[RPBE against the same structure] HfGa (Pbcm, orthorhombic), compare: structure: DFT-RPBE total energy minus that of the lower structure reported for this attempt = 11 meV per atom